| Crystal | Symmetry | Method | Remark | Result | expt. |
|---|---|---|---|---|---|
| HP-bismuth trioxide | P31c | HSE06 | - | theoretical least direct gap 2.73 eV; density 9.48 g/cm³; energy above competing phases 51 meV/atom | Bi2O3 (bismite, P21/c): density = 9200 kg/m³ (298 K); Bi2O3 (β, tetragonal, P-421c): band gap = 2.58 eV |
| Mg5Te4Se | I4/mmm | HSE06 | - | theoretical least direct gap 1.47 eV | - |
| SrCaSi | Pnma | HSE06 | - | theoretical least direct gap 0.86 eV; theoretical band gap with spin-orbit coupling 0.85 eV | - |
| ZnFeRhO4 | Imma | r2SCAN+U | - | theoretical least direct gap 1.16 eV | - |
| ScGaO3 | P6_3/mmc | HSE06 | - | theoretical least direct gap 4.82 eV | - |
| NdMg2RuO6 | Pc | HSE06 | 4f levels left out | theoretical least direct gap 2.68 eV | - |
| β-beryllium hydroxide | - | HSE06 | - | theoretical least direct gap 7.48 eV | - |
| SrBe3O4 | P-62c | HSE06 | - | theoretical least direct gap 5.73 eV; theoretical band gap with spin-orbit coupling 5.71 eV | - |
| CuVP2S6 | P1 | HSE06 | - | theoretical least direct gap 2.02 eV | - |
| Rb3Ag3Bi2 | R-3m | HSE06 | - | theoretical least direct gap 1.80 eV | - |
| Cs2Bi2O5 | P1 | HSE06 | - | theoretical least direct gap 3.44 eV | - |
| Ag2HgGeTeSe3 | Cm | HSE06 | - | theoretical least direct gap 0.36 eV; theoretical band gap with spin-orbit coupling 0.28 eV | - |
| K3BAs2 | C2/c | HSE06 | - | theoretical least direct gap 2.40 eV | - |
| Zn2GeSiP4 | I-4 | HSE06 | - | theoretical least direct gap 2.05 eV; theoretical band gap with spin-orbit coupling 1.86 eV | - |
| SrLaMgTaO6 | Pc | HSE06 | - | theoretical least direct gap 5.83 eV; theoretical band gap with spin-orbit coupling 5.77 eV | - |
| Si2Se | Pmmn | HSE06 | - | theoretical least direct gap 0.20 eV; theoretical band gap with spin-orbit coupling 0.20 eV | - |